Q: What does B3LYP-D4/C-PCM give for the second transition state in the aqueous cleavage of the B-O bond of B(OH)2-OSi(OH)3 (a cluster model of borosilicate glass) by F⁻ (4 further explicit waters, etchant at 1 mol/L, associative path; at this point: B-O breaks)?
A: The B–O(leaving group) distance is 2.231 Å and the abs(ν_imag) is 140 cm-1.